compound & system & method & remark & greatest recoil energy of any of the slab's O atoms [eV] & greatest recoil energy of any of the slab's Hf atoms [eV] \\
\hline
bare monoclinic HfO2(-111) & one impact of a neutral 5 eV Cl atom, incident along the normal, on a line that passes 0.80 Å from O 1.2 Å below the top and 1.59 Å from Hf 1.2 Å below the top, slab at 0 K & r2SCAN molecular dynamics & the total energy wasn't well conserved; one trajectory, not a mean & 1.23 & 0.60 \\